formula	space group	system	theory	remark	result
the aqueous cleavage of the Zr-N bond of Zr(OH)3-NH2 (a cluster model of the oxidised surface of a nitride of Zr) by F⁻	-	3 further explicit waters, etchant at 1 mol/L, a path on which the metal first binds the new group	ωB97M-V/SMD//B3LYP-D4	this method missed its lab check; the change with temperature is unreliable; the metal has fewer neighbors than in many solids, so may react far more easily than its film; the metal may hold too few waters; ωB97M-V's barriers on metals are below measured ones	Gibbs energy barrier at 80 °C (largest rise from the reactants or any minimum reached first) 39.4 kJ/mol
stack of HfO2 (monoclinic, (010) orientation) between TiN(001) electrodes with its oxygen content raised by 7.5 atoms/nm²	-	Hf atom (bonded to 6 O at 2.06 to 2.19 Å; 2.5 Å from the defect's centre; 3.0 Å into the monoclinic HfO2(010) from the electrode's outer plane) at C on O's site (1.0 Å outside the electrode's outer plane) in a stack	PBEsol ΔSCF on r²SCAN geometries	atoms' shifts narrowly missed their lab check; one small model of the interface; includes a wider rearrangement of the stack; atoms move off their sites; the oxide's binding energies are probably too high	difference of the Hf 4f binding energy from that of gaseous HfF4 (the solid's counted from the Fermi level, and the gas's from the vacuum level) -8.89 eV
InGaZnO4 in a low-density amorphous state at 5.24 g/cm³	-	nearest metal to an H on metal at an O vacancy holding one H (charge -1; with two electrons trapped on metals)	r²SCAN ΔSCF	not checked against measurements; a learned potential made the glass; some sites may ionize in a larger cell; some sites include a lasting rearrangement of the glass; most sites are probably less stable than at charge +1	scatter (1σ) of the core-level Ga 2p binding-energy shift (over 16 sites where that is Ga) 0.27 eV
bilayer with HfS2 below and HfSSe above, AbC CaB stacking, HfSSe layered Se-Hf-S from the bottom	-	sites lettered from the bottom, anions in capitals, strained to a common lattice	rev-vdW-DF2	not checked against measurements; sensitive to the choice of valence shells	energy relative to AbC AbC stacking 78.45 meV per unit cell; interlayer spacing between the facing atomic planes 3.566 Å
IrAl	Pm-3m	Na on Al's site	DFT (r2SCAN)	-	Bader charge of Na 0.75 e; magnetic moment of Na 0 μB; relaxation volume 1.7 Å³; shortest Na-Ir distance 2.67 Å; shortest Na-Al distance 2.96 Å
reactant complex of the gas-phase protolysis Ta(N(CH3)2)5 + CH3CH(CH3)OH → Ta(CH3CH(CH3)O)(N(CH3)2)4 + HN(CH3)2	-	singlet	ωB97X-D3(BJ)	-	H-N distance (bond that the reaction forms) 2.31 Å; H-N Mayer bond order (bond that the reaction forms) 0.00
amorphous mixed oxide of indium, gallium and zinc in the atomic proportions 2:3:1	-	Ga atom (bonded to 4 O; 2.50 Å from the defect) at interstitial H (charge -1; as H on metal; nearest metals Ga at 1.6 Å, Ga at 2.3 Å, Ga at 2.5 Å, Ga at 2.7 Å and Ga at 3.0 Å)	DFT (r2SCAN)	such values missed their lab check; a learned potential made the glass; usually not the lowest form at this charge	quadrupole coupling C_Q of ⁷¹Ga 19.8 MHz; field-gradient asymmetry η 0.75
bilayer of GaSe-type GaInTe2 (Te-In-Ga-Te from the bottom) on GaSe-type GaInTe2 (Te-Ga-In-Te from the bottom) sliding from AbbA BccB to AbbA CaaC stacking	-	sites lettered from the bottom, anions in capitals	optB86b-vdW	not checked against measurements; sensitive to the choice of valence shells	energy of a shear domain wall (Frenkel-Kontorova model) 0.666 eV/nm; energy of a tensile domain wall (Frenkel-Kontorova model) 1.080 eV/nm; width of a tensile domain wall (Frenkel-Kontorova model) 5.70 nm
MgO/ZnO superlattice (rock salt, (001) orientation)	-	3 and 1 cation planes in turn, stress-free, space group P4/mmm, pseudocubic axes a ≤ b	PBEsol on r²SCAN+rVV10 geometries	not checked against measurements	mean Born effective charge of Mg along a 1.97 e; mean Born effective charge of Mg along b 1.97 e; mean Born effective charge of Mg along c 2.06 e; mean Born effective charge of Zn along a 2.35 e; mean Born effective charge of Zn along b 2.35 e; mean Born effective charge of Zn along c 2.08 e
4H-carborundum	-	boron substituting for silicon complexed with magnesium substituting for silicon, 4H polytype, charge -2, spin 1/2, on the quasi-cubic site of Si and the quasi-cubic site of Si, about C1 symmetry, nucleus: Si with 4 C at 1.87 to 1.91 Å, 1.88 Å from the atom with the most spin	hybrid DFT (HSE06)	-	net spin on the atom (in its Voronoi cell) 0.011 electrons; net s spin on the atom (in its PAW sphere) -0.003 electrons; net p spin on the atom (in its PAW sphere) -0.008 electrons; net d spin on the atom (in its PAW sphere) 0.012 electrons
polar orthorhombic Hf0.5Zr0.5O2 whose cation sites are 6.25% Al and 3.12% Ti, with 1.56% of the O sites vacant to compensate	-	stress-free, one quasi-random Zr15Hf14Al2TiO63 cell, uniform polarization reversal through the tetragonal structure	HSE06 on r²SCAN+rVV10 geometries	the tetragonal structure is distorted	calculated band gap (at the transition state) 4.79 eV
the aqueous cleavage of the Si-H bond of SiH3-H by HF2⁻ with NH4⁺	-	3 further explicit waters, etchant at 1 mol/L, its parts already together, associative path	ωB97M-V/SMD//B3LYP-D4	this method missed its lab check	Gibbs energy barrier at 25 °C (largest rise from the reactants or any minimum reached first) 71.8 kJ/mol; log10 of the Eyring rate per bond in s⁻¹ (25 °C, 1 mol/L of preassociated etchant) 0.2